{"compound": "Pb₂SeS", "space_group": "P-4m2", "method": "HSEsol", "electron effective mass m* [m_0]": 0.42}
{"compound": "CsO2I", "space_group": "C2/c", "method": "r2SCAN", "remark": "doubtful", "electron effective mass m* [m_0]": 1.08}
{"compound": "zinc-blende aluminum arsenide", "measured": "electron mass = 0.35 m_e (zincblende, X minimum)", "method": "AM05", "electron effective mass m* [m_0]": 0.32}
{"compound": "AlAgClBr₃", "space_group": "P1", "method": "SCAN+rVV10", "electron effective mass m* [m_0]": 0.40}
{"compound": "Cu₂SrS₂", "space_group": "I4/mmm", "method": "rMGGAC", "electron effective mass m* [m_0]": 0.33}
{"compound": "SrMg2Sb2O8", "space_group": "P-3", "system": "on the lattice of SrMg2P2O8", "method": "r2SCAN", "electron effective mass m* [m_0]": 0.48}
{"compound": "Al₅InAs₃P₃", "space_group": "P3m1", "system": "-1.5% uniaxial deformation along [11-20]", "method": "PBEsol", "electron effective mass m* [m_0]": 0.33}
{"compound": "carbon dioxide (CO₂)", "space_group": "P4₂/mnm", "system": "at 1 GPa", "method": "HSE06+D3", "electron effective mass m* [m_0]": 0.71}
{"compound": "Ag3InP2O8", "space_group": "C2/m", "system": "-1.5% biaxial strain in the (001) plane", "method": "HSE06", "electron effective mass m* [m_0]": 0.45}
{"compound": "ZrSrTeO₆", "space_group": "P312", "method": "TPSS", "electron effective mass m* [m_0]": 0.59}
{"compound": "NiCuSbS₃", "space_group": "P2₁2₁2₁", "system": "under biaxial strain of -0.5% in the (001) plane", "method": "PBEsol", "remark": "doubtful: the gap is so narrow that the bands may be inverted", "electron effective mass m* [m_0]": 0.39}
{"compound": "La2GeCl2", "space_group": "R-3m", "method": "r2SCAN+D3(BJ)", "electron effective mass m* [m_0]": 0.42}
{"compound": "LaSc3O6", "space_group": "Imm2", "method": "AM05", "electron effective mass m* [m_0]": 1.70}
{"compound": "BaSrTl4S4", "space_group": "P2/m", "method": "r2SCAN+rVV10", "remark": "doubtful", "electron effective mass m* [m_0]": 0.50}
{"compound": "α-strontium metasilicate", "method": "r2SCAN", "electron effective mass m* [m_0]": 0.47}
{"compound": "aluminum nitride (AlN)", "space_group": "F-43m", "system": "at 9 GPa", "method": "PBEsol", "electron effective mass m* [m_0]": 0.36}
{"compound": "C₄H₁₂I₄N₂", "space_group": "P-1", "system": "at 3 GPa", "method": "TASK", "remark": "doubtful", "electron effective mass m* [m_0]": 1.91}
{"compound": "Pt₃TiS₈", "space_group": "C2/m", "method": "rVV10", "electron effective mass m* [m_0]": 0.66}
{"compound": "V₂HfBaO₈", "space_group": "P-3m1", "method": "PBEsol", "electron effective mass m* [m_0]": 1.13}
{"compound": "C24H22N2O4", "space_group": "P-1", "method": "rVV10", "remark": "doubtful: two programs disagree under rVV10", "electron effective mass m* [m_0]": 2.44}
{"compound": "Cs2Ag3I2Br3", "space_group": "C2/m", "method": "MVS", "electron effective mass m* [m_0]": 0.36}
{"compound": "YScRh2Te2", "space_group": "P-4m2", "method": "LDA", "electron effective mass m* [m_0]": 0.33}
{"compound": "Lu₂SSe₂", "space_group": "Immm", "method": "PBEsol", "electron effective mass m* [m_0]": 0.33}
{"compound": "CoPbLiH₆", "space_group": "P3m1", "method": "r2SCAN", "electron effective mass m* [m_0]": 1.11}
{"compound": "NaNCO", "space_group": "Cmcm", "system": "at 8 GPa", "method": "rev-vdW-DF2", "remark": "doubtful", "electron effective mass m* [m_0]": 1.19}
{"compound": "C₄H₆N₄O₃S₂", "space_group": "P-1", "system": "at 3 GPa", "method": "HSE06+D3", "electron effective mass m* [m_0]": 2.28}
{"compound": "BeLi₂SiTe₄", "space_group": "P1", "system": "under biaxial strain of +1.5% in the (001) plane", "method": "PBEsol", "electron effective mass m* [m_0]": 0.52}
{"compound": "NbLi₇O₆", "space_group": "R3", "system": "under biaxial strain of +1% in the (11-20) plane", "method": "PBEsol", "remark": "doubtful", "electron effective mass m* [m_0]": 2.54}
{"compound": "Rb2SnSe2O8", "space_group": "R-3m", "method": "r2SCAN", "electron effective mass m* [m_0]": 0.59}
{"compound": "C₄H₉N₇", "space_group": "P2₁/m", "method": "r2SCAN+rVV10", "electron effective mass m* [m_0]": 2.00}
{"compound": "SrNiSO6", "space_group": "P312", "system": "+1% biaxial strain in the (0001) plane, other dimensions held", "method": "HSE06", "electron effective mass m* [m_0]": 2.72}
{"compound": "hafnium trisulfide (HfS₃)", "space_group": "P2₁/m", "system": "-3% uniaxial deformation along [100]", "method": "GLLB-SC", "electron effective mass m* [m_0]": 0.64}